## α-cristobalite SiO2(101) with a single-silanol density of 4.9 nm⁻², reaction O-SiH2(NHtBu)* + MeOH → O-SiH2(OMe)* + tBuNH2 (co-reactant's ligand exchange; following O-H* + SiH2(NHtBu)2 → O-SiH2(NHtBu)* + tBuNH2; the grafted Si is bonded to one O of the surface), A_cell = 1.63 nm²
HSE06-D3(BJ)//r2SCAN+rVV10 with a CCSD(T) cluster correction results
remark: not checked against measurements
adsorption energy before reaction (negative if bound): -0.82 eV
reaction energy (from the separated reactants to the separated products): -0.17 eV